DFT results

Compound  Space group  System  Method  Remark  Result
Pd3Te8  No. 148  Pt(Pd), 1-in-9 replacement  r²SCAN  -  substitution energy E_sub -0.08 eV
NaHCN2  No. 57  neutral N(C), 40-site supercell, all Δμ = 0 relative to the elemental phases  HSE  -  formation energy 2.49 eV
VTeSe4  No. 2  freestanding sheet, thickness of 2 layers  rVV10  -  work function Φ 5.12 eV
CsHgFCl2  P21/m  -  SevenNet-l3i5 (machine-learned potential)  -  arithmetic mean of the Voigt and Reuss shear moduli 3.50 GPa; Hill Young's modulus E_H 9.35 GPa; Poisson's ratio (Voigt–Reuss–Hill average) 0.334; longitudinal sound speed in the polycrystalline material 1.763 km/s; v_t (polycrystal) 0.880 km/s; Debye temperature from elastic wave velocities 93.49 K
Ru2BaBP  No. 107  -  GGA-PBEsol  -  lowest optical-branch frequency at the BZ center (negative for an imaginary mode) 80.36 cm⁻¹
Sr4O3F2  No. 12  (010)-oriented surface, 7.2 Å slab  HSEsol  -  calculated band gap 3.11 eV
Sn2SSe3  No. 2  freestanding sheet, 1-layer  HSE06+D3  -  calculated minimum vertical band gap 1.721 eV
ZrHf2S4Te2  No. 156  neutral Va(Zr), 36-site supercell, all Δμ = 0 relative to the elemental phases  rVV10  -  formation energy 4.37 eV
AlGa2ZnBa  No. 119  neutral Al(i), 25-atom supercell  HSE  -  DOS within ~0.4 eV of E_F 0.235 states/eV per atom
RhTiCoSe4  No. 8  (010)-oriented surface, 7.0 Å slab  GGA-PBEsol  -  conduction band minimum below the vacuum level 4.98 eV
Ga2Ni9Mo  No. 123  neutral Mo(Ga), 48-atom supercell  BEEF-vdW  -  DOS within ~0.4 eV of E_F 0.755 states/eV per atom
strontium peroxide (SrO2)  No. 71  (110)-oriented surface, 9.1 Å slab  PBEsol+D3(BJ)  -  VBM depth below vacuum 3.79 eV
ErSnGe  Cmcm  (001) surface, 4.0 Å film  GGA-PBEsol  -  net magnetization 0.86 μB per atom
Al2HfSc4  No. 166  -  MS0  -  DOS within ~0.2 eV of E_F 0.951 states/eV per atom
Cu2RhBa  No. 160  neutral Rh(Cu) (site 2 of 2), 32-site supercell, all Δμ = 0 relative to the elemental phases  GGA-PBEsol  -  formation energy 0.02 eV
CuAlF6  R-3  (11-20) surface, 9.7 Å film  LDA+U  -  conduction band minimum below the vacuum level 9.78 eV
YLaO2  No. 166  (11-20)-oriented surface, 13.4 Å slab  rVV10  doubtful: it includes the strain energy of another functional's geometry  surface energy per unit area 0.99 J m-2
La2MgSi2  No. 127  neutral Va(Mg), 30-site supercell, all Δμ = 0 relative to the elemental phases  AM05  doubtful: it includes the strain energy of another functional's geometry  formation energy 2.00 eV
Bi3GaAl2Cd3Te3  No. 8  -  r²SCAN  -  mean Al–neighbor distance (4 nearest neighbors) 2.742 angstrom; mean Ga–neighbor distance (4 nearest neighbors) 2.741 angstrom
InSiTe3  No. 162  freestanding sheet, 1-layer  HSE06+D3  -  conduction band minimum below the vacuum level 4.19 eV
La2RhPt3Si4  C222  -  HSE  -  DOS within ~0.4 eV of E_F 0.390 states/eV per atom
PdCoTiZr  No. 99  (110)-oriented surface, 6.3 Å slab  r²SCAN  -  work function Φ 3.80 eV
CsInF3  R-3  Br substituting for F, 1 in 18  HSE  -  calculated widest band gap in the vicinity of the Fermi level 3.865 eV; calculated E_LUMO − E_HOMO 3.865 eV
Co7IrSi8  No. 146  Mn(Co) (site 3 of 3), 1-in-14 replacement  r2SCAN+rVV10  doubtful: it includes the strain energy of another functional's geometry  substitution energy E_sub 0.69 eV